First-principles data

We ran DFT (r2SCAN) on ZrFe6Al6 intermetallic (space group Immm) and found that its largest atomic moment is 2.24 μB, its magnetisation is 0.79 T and its size of the spin polarisation at Fermi level is 10 %.